First-principles data

Within DFT-r2SCAN, CdAg₂SiS₄(001) surface [I4̄2m, tetragonal] is found to have an ionization potential of 5.2 eV.

Lu2PtC [Cmcm] was studied in DFT-HSE06, where its theoretical band gap equals 0.0 eV.

Within DFT-r2SCAN, IrMgSrBaO₆ [F4̄3m, cubic] is found to have a theoretical band gap of 0.4 eV.

Within DFT-r2SCAN, a (112̄1)-oriented surface of scandium nickel aluminum germanide (Sc₃NiAl₃Ge₂) [P6̄2m, hexagonal] (NSP calculation) is found to have a surface energy of 1.4 J/m².

HgLiAsS₄ [I4̄, tetragonal] (start: r²SCAN) was studied in GW (G₀W₀@r2SCAN), where its theoretical band gap equals 3.1 eV.

Within DFT-r2SCAN, platinum indium bismuth telluride (Pt₄InBi₂Te) [P6̄m2, hexagonal] is found to have a shear modulus of 28 GPa and a Young's modulus of 77 GPa.

Within DFT-HSE06, chalcopyrite ZnSiP2 [I-42d] is found to have an assured complexity factor of the electrons in HSE06 of 1.3, an assured density-of-states mass of the electrons in HSE06 of 0.41 mₑ, a least vertical distance from the electrons' band to the next, near its edge, in HSE06, up to 5 eV of 0.44 eV and a mean mass of the heavier carrier in HSE06 of 0.48 mₑ.

Within r2SCAN+rVV10, Al₉PbP₉Te₂S₃₆ [P1, triclinic] is found to have an energy of formation of -0.6 eV per atom.

Within Boltzmann equation in PET-MAD, on a structure that the potential relaxed and DFT didn't, Ru₄MoNb₃Li₃Ge₄ [R3m, rhombohedral] (temperature: 300) is found to have a mean lattice thermal conductivity at 300 K by the Boltzmann equation in a learned potential of 15.73 W/(m K), a lattice thermal conductivity in its best direction at 300 K by the Boltzmann equation in a learned potential of 17.26 W/(m K), a lattice thermal conductivity in its worst direction at 300 K by the Boltzmann equation in a learned potential of 12.67 W/(m K), a ratio of the best direction's lattice thermal conductivity to the worst's at 300 K by the Boltzmann equation in a learned potential of 1.36, a mean lattice thermal conductivity with one isotope of each element at 300 K by the Boltzmann equation in a learned potential of 16.82 W/(m K) and a mean width of the phonons, as a share of their frequency, at 300 K by the Boltzmann equation in a learned potential of 0.47 %.

V2AlC MAX phase [P63/mmc] was studied in DFT-r2SCAN, where its spin polarisation of the current, negative for the minority spin equals 0.00 %, its lowest plasma frequency of any direction equals 2.18 eV, its highest plasma frequency of any direction equals 4.74 eV, its resistivity times mean free path equals 11.7 10⁻¹⁶ Ω m², its resistivity times mean free path, along the best axis equals 8.8 10⁻¹⁶ Ω m² and its resistivity times mean free path, along the worst axis equals 33.0 10⁻¹⁶ Ω m².

Within r2SCAN with the coupling to phonons, MgW2C3 [P63/mmc] is found to have a Sommerfeld coefficient γ in r2SCAN of 12.16 mJ/(mol K²).

Within r2SCAN+rVV10, intermetallic Ca₂Pb [Pnma, orthorhombic] is found to have an energy of formation of -0.7 eV per atom. In the lab, it shows a formation enthalpy of -51.5 kcal/mol (298 K).

Sc4N3 [C2/m] (spin-orbit: if heavy) was studied in phonons alone in r2SCAN, at 300 K, where its phonon-limited resistivity at 300 K in r2SCAN, with any correction for spin-orbit coupling equals 19.85 μΩ cm and its mean free path of electrons at 300 K in r2SCAN, with any correction for spin-orbit coupling equals 10.4 nm.

Mg4V2O9 [P-3c1] was studied in DFT-HSE06, where its theoretical least direct gap equals 3.56 eV.

WYRaRbO₆ [F4̄3m, cubic] was studied in DFT-r2SCAN, where its net moment equals 0.0 μB per atom.

Within DFT-r2SCAN, cobalt carbide (Co₂C) [Pnnm, orthorhombic] is found to have an energy of formation of 0.3 eV per atom. In the lab, it shows a formation enthalpy of 16.8 kJ/mol (298 K).

Hf2B2As [R-3m] was studied in Meep, on r2SCAN, where its wire-grid extinction ratio at 193 nm equals 25.7 dB and its wire-grid transmittance at 193 nm equals 31 %.

Within r2SCAN+rVV10, TcN [F-43m] is found to have a net moment of 0.0 μB per atom.

Within DFT-HSE06, silver scandium vanadium telluride (AgScV₂Te₄) [R3m, rhombohedral] is found to have a theoretical band gap of 0.8 eV.

Within DD-RSH-CAM with spin-orbit coupling, ordered BeSe₀.₅S₀.₅ [P4̄2c, tetragonal] is found to have a theoretical band gap of 4.0 eV.

intermetallic La₂Y [Cmcm, orthorhombic] was studied in DFT-PBEsol, where its energy of formation equals 0.0 eV per atom.

WTe₇O₂₄ [P1̄, triclinic] was studied in DFT-r2SCAN, where its energy of formation equals -1.1 eV per atom.

A (310)-oriented surface of terbium chromium oxide (TbCrO₄) [I4₁/amd, tetragonal] was studied in r2SCAN+rVV10, where its work function equals 5.2 eV.

Nb2RhB2 [P4/mnc] was studied in DFT-r2SCAN, where its energy of formation equals -0.7 eV per atom.

samarium nickel antimonide (Sm₃Ni₆Sb₅) [P2₁/m, monoclinic] was studied in r2SCAN+rVV10, where its bulk modulus equals 110 GPa.

intermetallic Sc₄MgPdAu₉ [I4, tetragonal] was studied in DFT-r2SCAN, where its bulk modulus equals 125 GPa.

Within anisotropic Eliashberg theory in r2SCAN, RbKBaCu [P-3m1] (spin-orbit: if heavy) is found to have a superconducting temperature by anisotropic Eliashberg theory in r2SCAN, with any correction for spin-orbit coupling of 0.0 K.

iron indium fluoride (FeInF₅) [C2/c, monoclinic] was studied in r2SCAN+U, where its shear modulus equals 33 GPa and its Young's modulus equals 90 GPa.

AlCdSbSe [R3m, rhombohedral] (temperature: 600, bands: hse06, carriers: holes, doping: 19) was studied in strained cells' stresses (r2SCAN+rVV10), where its longitudinal modulus, as AMSET was given it equals 86 GPa.

BaCoS₂O₈ [R3̄, rhombohedral] was studied in PBEsol+U, where its highest vibration at Γ, without the longitudinal shift equals 1131 cm⁻¹, its frequency of the strongest infrared line equals 1072 cm⁻¹, its share of the strongest infrared line in the strength of all equals 53 %, its strength of the strongest infrared line equals 3823 km/mol per formula unit and its strength per volume of all the infrared lines equals 48.27 km/mol per Å³.

Within DFT-r2SCAN, yttrium niobium oxide (YNb₃O₆) [R32, rhombohedral] is found to have a density of 6.02 g/cm³, an energy above competing phases of -23 meV/atom and a cohesive energy of 7.03 eV/atom.

CoTlPO₄ [P2₁, monoclinic] was studied in r2SCAN+U (remark: the magnetic order is undecided), where its net moment equals 0.0 μB per atom.